First-principles data

According to PBEsol on rescaled r2SCAN geometries, a free-standing (110) slab, 0.7 nm thick, of Ta [Im-3m] (3 atomic layers, with 6.5 O atoms/nm² adsorbed in an ordered layer on the top face, 300 K, current along [001]) (remark: not checked against measurements) has a width-normalised Sharvin conductance GSh/W of 10.0 G₀/nm, a ballistic conductance per unit area of 1.12 ×10¹⁵ S/m², a ballistic G/A as a fraction of the bulk value of 0.604, a conductivity ratio σ/σ_bulk assuming equal, constant relaxation times of 0.416 and a ballistic conductance normalized to the clean-film value in the same crystallographic direction of 0.586.
According to r²SCAN, a free-standing 0.69 nm thick (111) film of TiAl [P4/mmm] (indices of the four-atom cell, 3 atomic layers, 300 K, current along [1-10]) (remark: not checked against measurements; magnetic here, unlike the bulk, perhaps spuriously; functionals differ widely on its moments) has a Sharvin conductance per unit width with EF shifted by -0.2 eV of 4.29 G₀/nm, a Sharvin conductance per unit width with EF shifted by -0.1 eV of 3.83 G₀/nm, a Sharvin conductance per unit width with EF shifted by +0.1 eV of 3.75 G₀/nm and a Sharvin conductance per unit width with EF shifted by +0.2 eV of 4.38 G₀/nm.
According to RPBE on rescaled r2SCAN geometries, a free-standing 1.21 nm thick (110) film of NiAl [Pm-3m] (6 atomic layers, with 8.6 Cl atoms/nm² adsorbed in an ordered layer on the top face, 300 K, current along [001]) (remark: not checked against measurements; the adsorbed atoms are so close that they probably repel and overlap) has a width-normalised Sharvin conductance GSh/W of 14.0 G₀/nm, a ballistic conductance per unit area of 0.875 ×10¹⁵ S/m², a ballistic G/A as a fraction of the bulk value of 0.906, a conductivity ratio σ/σ_bulk assuming equal, constant relaxation times of 0.683 and a ballistic conductance normalized to the clean-film value in the same crystallographic direction of 0.899.
According to RPBE on rescaled r2SCAN geometries, a free-standing (100) slab, 0.72 nm thick, of Cu [Fm-3m] (4 atomic layers, with 7.8 H atoms/nm² adsorbed in an ordered layer on the top face, 300 K, current along [011]) (remark: not checked against measurements) has a Sharvin conductance per unit width with EF shifted by -0.2 eV of 6.59 G₀/nm, a Sharvin conductance per unit width with EF shifted by -0.1 eV of 5.54 G₀/nm, a Sharvin conductance per unit width with EF shifted by +0.1 eV of 5.93 G₀/nm and a Sharvin conductance per unit width with EF shifted by +0.2 eV of 5.85 G₀/nm.
According to PBEsol on rescaled r2SCAN geometries, a free-standing 0.91 nm thick (010) film of TiSi [Pnma] (5 atomic layers, 300 K, current along [100]) (remark: not checked against measurements; very sensitive to the Fermi level) has a width-normalised Sharvin conductance GSh/W of 1.70 G₀/nm, a ballistic conductance per unit area of 0.146 ×10¹⁵ S/m², a ballistic G/A as a fraction of the bulk value of 0.576 and a conductivity ratio σ/σ_bulk assuming equal, constant relaxation times of 0.273.
At the r²SCAN level, a free-standing (110) slab, 0.68 nm thick, of MoSi2 [I4/mmm] (3 atomic layers, 300 K, current along [1-1-1]) (remark: not checked against measurements) shows a Sharvin conductance per unit width with EF shifted by -0.2 eV of 6.02 G₀/nm, a Sharvin conductance per unit width with EF shifted by -0.1 eV of 5.62 G₀/nm, a Sharvin conductance per unit width with EF shifted by +0.1 eV of 4.40 G₀/nm and a Sharvin conductance per unit width with EF shifted by +0.2 eV of 3.83 G₀/nm.
According to PBEsol on rescaled r2SCAN geometries, a free-standing (111) slab, 1.84 nm thick, of CoSi2 [Fm-3m] (18 atomic layers, both faces Si-terminated and cut 0.77 Å above the next Co layer, with 8.2 H atoms/nm² adsorbed in an ordered layer on the top face, 300 K, current along [1-21]) (remark: not checked against measurements) has a width-normalised Sharvin conductance GSh/W of 16.2 G₀/nm, a ballistic conductance per unit area of 0.683 ×10¹⁵ S/m², a ballistic G/A as a fraction of the bulk value of 0.834, a conductivity ratio σ/σ_bulk assuming equal, constant relaxation times of 0.673 and a ballistic conductance normalized to the clean-film value in the same crystallographic direction of 0.842.
At the PBEsol on rescaled r2SCAN geometries level, a free-standing 4.97 nm thick (111) film of NiSi2 [Fm-3m] (48 atomic layers, both faces Si-terminated and cut 0.78 Å above the next Ni layer, 300 K, current along [1-21]) (remark: not checked against measurements) shows a Sharvin conductance per unit width with EF shifted by -0.2 eV of 28.1 G₀/nm, a Sharvin conductance per unit width with EF shifted by -0.1 eV of 30.2 G₀/nm, a Sharvin conductance per unit width with EF shifted by +0.1 eV of 33.5 G₀/nm and a Sharvin conductance per unit width with EF shifted by +0.2 eV of 36.0 G₀/nm.
According to RPBE on rescaled r2SCAN geometries, a free-standing (100) slab, 0.5 nm thick, of Nb [Im-3m] (3 atomic layers, 300 K, current along [011]) (remark: not checked against measurements) has a Sharvin conductance per unit width with EF shifted by -0.2 eV of 8.59 G₀/nm, a Sharvin conductance per unit width with EF shifted by -0.1 eV of 8.33 G₀/nm, a Sharvin conductance per unit width with EF shifted by +0.1 eV of 5.75 G₀/nm and a Sharvin conductance per unit width with EF shifted by +0.2 eV of 4.56 G₀/nm.
According to r²SCAN, a free-standing 4 nm thick (111) film of Ir [Fm-3m] (18 atomic layers, 300 K, current along [1-21]) (remark: not checked against measurements; a lower magnetic state may have been missed) has a Sharvin conductance per unit width with EF shifted by -0.2 eV of 86.5 G₀/nm, a Sharvin conductance per unit width with EF shifted by -0.1 eV of 86.9 G₀/nm, a Sharvin conductance per unit width with EF shifted by +0.1 eV of 85.2 G₀/nm and a Sharvin conductance per unit width with EF shifted by +0.2 eV of 86.1 G₀/nm.
According to RPBE on rescaled r2SCAN geometries, a free-standing 0.47 nm thick (111) film of Al3Sc [Pm-3m] (2 atomic layers, 300 K, current along [1-21]) (remark: not checked against measurements) has a Sharvin conductance per unit width with EF shifted by -0.2 eV of 5.76 G₀/nm, a Sharvin conductance per unit width with EF shifted by -0.1 eV of 5.71 G₀/nm, a Sharvin conductance per unit width with EF shifted by +0.1 eV of 4.88 G₀/nm and a Sharvin conductance per unit width with EF shifted by +0.2 eV of 4.62 G₀/nm.
At the PBEsol on rescaled r2SCAN geometries level, a free-standing (110) slab, 0.73 nm thick, of Au [Fm-3m] (5 atomic layers, 300 K, current along [001]) (remark: not checked against measurements) shows a Sharvin conductance per unit width with EF shifted by -0.2 eV of 6.69 G₀/nm, a Sharvin conductance per unit width with EF shifted by -0.1 eV of 6.98 G₀/nm, a Sharvin conductance per unit width with EF shifted by +0.1 eV of 7.28 G₀/nm and a Sharvin conductance per unit width with EF shifted by +0.2 eV of 7.26 G₀/nm.
According to PBEsol + non-self-consistent spin-orbit coupling on rescaled r2SCAN geometries, a free-standing 1.68 nm thick (10-10) film of MoP [P-6m2] (12 atomic layers, unlike faces with the top one P-terminated, 300 K, current along [0001]) (remark: not checked against measurements) has a Sharvin conductance per unit width with EF shifted by -0.2 eV of 12.5 G₀/nm, a Sharvin conductance per unit width with EF shifted by -0.1 eV of 13.1 G₀/nm, a Sharvin conductance per unit width with EF shifted by +0.1 eV of 11.4 G₀/nm and a Sharvin conductance per unit width with EF shifted by +0.2 eV of 11.2 G₀/nm.
At the PBEsol + non-self-consistent spin-orbit coupling level, a free-standing (111) slab, 2.94 nm thick, of Pt [Fm-3m] (13 atomic layers, 300 K, current along [10-1]) (remark: not checked against measurements) shows a Sharvin conductance per unit width with EF shifted by -0.2 eV of 62.0 G₀/nm, a Sharvin conductance per unit width with EF shifted by -0.1 eV of 64.3 G₀/nm, a Sharvin conductance per unit width with EF shifted by +0.1 eV of 51.5 G₀/nm and a Sharvin conductance per unit width with EF shifted by +0.2 eV of 46.8 G₀/nm.
According to PBEsol on rescaled r2SCAN geometries, a free-standing (100) slab, 2.93 nm thick, of PtAl [P2_13] (24 atomic layers, both faces Al/Pt-terminated and cut 0.92 Å above the next Al/Pt layer, 300 K, current along the more conductive in-plane <100> axis) (remark: not checked against measurements) has a width-normalised Sharvin conductance GSh/W of 6.88 G₀/nm, a ballistic conductance per unit area of 0.182 ×10¹⁵ S/m², a ballistic G/A as a fraction of the bulk value of 0.874 and a conductivity ratio σ/σ_bulk assuming equal, constant relaxation times of 0.825.
At the RPBE on rescaled r2SCAN geometries level, a free-standing 0.57 nm thick (110) film of CuAl2 [I4/mcm] (5 atomic layers, both faces Al-terminated and cut 1.35 Å above the next Al layer, with 4.9 Cl atoms/nm² adsorbed in an ordered layer on the top face, 300 K, current along [1-1-1]) (remark: not checked against measurements) shows a Sharvin conductance per unit width with EF shifted by -0.2 eV of 4.79 G₀/nm, a Sharvin conductance per unit width with EF shifted by -0.1 eV of 5.40 G₀/nm, a Sharvin conductance per unit width with EF shifted by +0.1 eV of 6.05 G₀/nm and a Sharvin conductance per unit width with EF shifted by +0.2 eV of 5.25 G₀/nm.